DFT results

At the r2SCAN+rVV10 level, the band of the Si-H stretch of SiH bonded to three Si (2 modes per cell) at the reacting site before the step BH3(g) → BH2* + H* (at two bonded surface atoms (bare Si and bare Si)) on Si(110) with adsorbed H covering the rest of the surface (1.3 nm² supercell) shows a mean harmonic wavenumber weighted by IR intensity of 2135 cm⁻¹, an anharmonic wavenumber estimated from a Morse potential of 2055 cm⁻¹ and a harmonic vibrational frequency upon H-to-D isotopic substitution of 1535 cm⁻¹. At the r2SCAN+rVV10 level, the band of the scissor of CH2 bonded to two C (mixed with the antisymmetric deformation of CH3 bonded to O; antisymmetric deformation of CH3 bonded to C; 2 modes per cell) at the reacting site after the step O-H* + Si(nPr)(OMe)3 → O-Si(nPr)(OMe)2* + MeOH on α-cristobalite SiO2(101) slab bearing 4.9 single silanols (≡Si-OH) per square nanometer of surface (1.6 nm² supercell) (remark: such values missed their lab check in r2SCAN+rVV10; the product may have lower forms) shows a mean harmonic wavenumber weighted by IR intensity of 1486 cm⁻¹ and a harmonic vibrational frequency upon H-to-D isotopic substitution of 1082 cm⁻¹.